Computed values

| compound | symmetry | system | functional | result |
|---|---|---|---|---|
| GdSi | Pnma | - | HSE06 | DOS within ~0.2 eV of E_F 0.494 states/eV per atom; spin polarization near E_F -21.19 %; max. atomic spin moment m_s 7.212 Bohr magnetons |
| (0 0 1)-oriented Co8In surface | I4/mmm, no. 139 | 7.1 Å thick | r2SCAN | DOS within ~0.2 eV of E_F 0.736 states/eV per atom; spin polarization near E_F -49.88 %; max. atomic spin moment m_s 1.998 Bohr magnetons |
| (0 1 0)-oriented Sc3AsTe2 surface | C2/c, no. 15 | 18.0 Å thick | PBEsol | DOS within ~0.2 eV of E_F 0.671 states/eV per atom |
| Ti3Co2Cu3 | P-62m | (10-10) surface, 16.8 Å film | WC | DOS within ~0.2 eV of E_F 0.785 states/eV per atom |
| CuIn3 | P21/m | (110) surface, 3.5 Å film | r²SCAN+D4 | DOS within ~0.2 eV of E_F 0.426 states/eV per atom |
| Pt3Zn2 | - | (0001) film, about 11 Å thick ({111} on the underlying cubic axes), with Ni for the outermost Pt | r2SCAN | DOS within ~0.2 eV of E_F 0.704 states/eV per atom |
| (1 0 0)-oriented BaScAu surface | P4/nmm, no. 129 | 12.0 Å thick | BEEF-vdW | DOS within ~0.2 eV of E_F 1.548 states/eV per atom |
| (0 0 1)-oriented W2Cr surface | Cmcm, no. 63 | 8.7 Å thick | MS-PBEl | DOS within ~0.2 eV of E_F 0.932 states/eV per atom |
| PdAuBi6 | R-3 | - | r²SCAN+SOC | DOS within ~0.2 eV of E_F 0.539 states/eV per atom |
| Ba2PtCuZn6 | R-3m | (10-10) surface, 7.6 Å film | r2SCAN | DOS within ~0.2 eV of E_F 0.520 states/eV per atom |
| MoCoGe | - | (001) film, about 14 Å thick (on the ordered crystal's own axes), with Ta for the outermost Mo | PBEsol | DOS within ~0.2 eV of E_F 0.966 states/eV per atom; spin polarization near E_F -2.13 % |
| (1 0 1)-oriented Ti3Nb2Ru5 surface | P4/mmm, no. 123 | 6.0 Å thick | HSE06 | DOS within ~0.2 eV of E_F 0.705 states/eV per atom |
| (0 0 1)-oriented Ag2PO4 surface | Fddd, no. 70 | 5.9 Å thick | LDA | DOS within ~0.2 eV of E_F 0.491 states/eV per atom |
| Pt5Ag | Cmmm | (100) surface, 7.9 Å film | WC | DOS within ~0.2 eV of E_F 1.364 states/eV per atom |
| Rh2Sn3 | P63/mmc | (11-20) surface, 6.3 Å film | r²SCAN+D3(BJ)-ATM | DOS within ~0.2 eV of E_F 0.610 states/eV per atom |
| Ba8Au2P | C2/m | (100) surface, 6.6 Å film | PBEsol | DOS within ~0.2 eV of E_F 1.474 states/eV per atom |